DFT results

| formula | system | method | remark | result |
|---|---|---|---|---|
| amorphous Ga-Zn oxide (Ga:Zn = 1:1) | O atom (bonded to 1 Ga and 2 Zn; 3.62 Å from the defect) at an O vacancy holding one H (charge +1; as H on metal; the missing O was bonded to 3 Ga; nearest metals Ga at 1.9 Å, Ga at 2.4 Å, Ga at 2.8 Å, Zn at 2.9 Å and Zn at 3.4 Å) | r2SCAN meta-GGA | such values missed their lab check; a learned potential made the glass | ¹⁷O QCC (C_Q) -4.31 MHz; quadrupolar asymmetry parameter η$_{Q}$ 0.48 |
| non-crystalline In–Ga–Zn oxide with [In]:[Ga]:[Zn] = 4:1:1 | O atom (neighbours In at 2.10 Å (which has 6 O), In at 2.13 Å (6 O), In at 2.18 Å (5 O), In at 2.39 Å (4 O); 3.07 Å from the defect) at an O vacancy (charge 0; the missing O was bonded to 4 In; nearest metals In at 1.9 Å, In at 2.2 Å, In at 2.3 Å, In at 2.7 Å and In at 3.9 Å) | HSE06 on r2SCAN geometries | such values missed their lab check; a learned potential made the glass | ¹⁷O QCC (C_Q) 3.08 MHz; quadrupolar asymmetry parameter η$_{Q}$ 0.69 |
| non-crystalline In–Ga–Zn oxide with [In]:[Ga]:[Zn] = 1:4:1 | O atom (bonded to 2 In and 1 Ga; 3.95 Å from the defect) at an O vacancy with one H 2.5 Å away (charge +1; as H on metal; the missing O was bonded to 3 Ga; the metals nearest to the vacant site are Ga at 1.8 Å, Ga at 2.2 Å, Ga at 2.3 Å, Zn at 2.8 Å and Ga at 3.1 Å) | HSE06 on r2SCAN geometries | such values missed their lab check; a learned potential made the glass | ¹⁷O QCC (C_Q) 5.64 MHz |
| amorphous In-Zn oxide (In:Zn = 5:1) | O atom (bonded to 3 In and 1 Zn; 3.87 Å from the defect) at an O vacancy (charge +2; the missing O was bonded to 4 In; nearest metals In at 1.8 Å, In at 2.4 Å, In at 2.9 Å, In at 3.0 Å and Zn at 3.2 Å) | HSE06 on r2SCAN geometries | such values missed their lab check; a learned potential made the glass | ¹⁷O QCC (C_Q) 2.03 MHz |
| a-InGaZnO$_{4}$ (cooling rate 3 K/ps) | O atom (bonded to 2 In and 2 Zn; 3.73 Å from the defect) at an O vacancy with one H 2.2 Å away (charge -1; as H on metal; the missing O was bonded to 2 Ga and 1 Zn; the metals nearest to the vacant site are Ga at 1.6 Å, Ga at 1.6 Å, Zn at 2.1 Å, Ga at 3.2 Å and Zn at 3.4 Å) | r2SCAN meta-GGA | such values missed their lab check; a learned potential made the glass; metals trap two of the electrons, and in HSE06 such forms are almost never as stable as charge +1 | ¹⁷O QCC (C_Q) -1.53 MHz; quadrupolar asymmetry parameter η$_{Q}$ 0.05 |
| amorphous Ga-Zn mixed oxide with a molar Ga-to-Zn ratio of 1:5 | O atom (bonded to 1 Ga and 2 Zn; 2.93 Å from the defect) at interstitial H (charge -1; as a hydroxyl; nearest metals Zn at 2.4 Å, Zn at 2.5 Å, Zn at 2.5 Å, Zn at 2.8 Å and Zn at 3.1 Å) | HSE06 on r2SCAN geometries | such values missed their lab check; a learned potential made the glass; it may ionize in a larger cell; metals trap two of the electrons, and in HSE06 such forms are almost never as stable as charge +1; the sign means little, as η is near 1 | ¹⁷O QCC (C_Q) 4.07 MHz |
| amorphous In2O3 | O atom (bonded to 3 In at 2.01 to 2.14 Å), defect-free, quenched sample 5 | LAK on r2SCAN geometries | such values missed their lab check; a learned potential made the glass | ¹⁷O QCC (C_Q) 4.16 MHz |
| non-crystalline In–Ga–Zn oxide with [In]:[Ga]:[Zn] = 1:3:2 | O atom (bonded to 1 In, 1 Ga and 2 Zn; 3.08 Å from the defect) at an O vacancy (charge +2; the missing O was bonded to 2 In and 1 Ga; nearest metals In at 2.2 Å, Ga at 2.8 Å, In at 3.0 Å, Zn at 3.2 Å and Ga at 3.3 Å) | r2SCAN meta-GGA | such values missed their lab check; a learned potential made the glass | ¹⁷O QCC (C_Q) 3.55 MHz; quadrupolar asymmetry parameter η$_{Q}$ 0.75 |
| amorphous In-Zn mixed oxide with a molar In-to-Zn ratio of 1:3 | O atom (bonded to 1 In and 3 Zn; 3.22 Å from the defect) at interstitial H (charge -1; as a hydroxyl; nearest metals Zn at 2.2 Å, Zn at 2.4 Å, Zn at 2.5 Å, Zn at 2.5 Å and Zn at 2.6 Å) | r2SCAN meta-GGA | such values missed their lab check; a learned potential made the glass; it may ionize in a larger cell; metals trap two of the electrons, and in HSE06 such forms are almost never as stable as charge +1 | ¹⁷O QCC (C_Q) -1.61 MHz; quadrupolar asymmetry parameter η$_{Q}$ 0.53 |
| amorphous In-Ga mixed oxide with a molar In-to-Ga ratio of 1:5 | O atom (bonded to 1 In and 2 Ga at 1.89 to 2.10 Å), defect-free, quenched sample 4 | LAK on r2SCAN geometries | such values missed their lab check; a learned potential made the glass | ¹⁷O QCC (C_Q) 5.68 MHz |
| amorphous Ga-Zn mixed oxide with a molar Ga-to-Zn ratio of 1:2 | O atom (bonded to 2 Ga and 2 Zn; 3.07 Å from the defect) at interstitial H (charge +1; as a hydroxyl; nearest metals Zn at 2.4 Å, Ga at 2.4 Å, Zn at 2.5 Å, Zn at 2.7 Å and Ga at 2.9 Å) | r2SCAN meta-GGA | such values missed their lab check; a learned potential made the glass | ¹⁷O QCC (C_Q) 2.86 MHz; quadrupolar asymmetry parameter η$_{Q}$ 0.83 |
| non-crystalline In–Ga–Zn oxide with [In]:[Ga]:[Zn] = 1:3:6 | O atom (bonded to 1 In and 3 Zn; 3.92 Å from the defect) at interstitial H (charge -1; as H on metal; nearest metals Zn at 1.6 Å, Zn at 1.9 Å, Zn at 2.7 Å, Ga at 2.9 Å and Zn at 3.3 Å) | LAK on r2SCAN geometries | such values missed their lab check; a learned potential made the glass; usually not the lowest form at this charge; includes a lasting rearrangement of the glass | ¹⁷O QCC (C_Q) 2.82 MHz |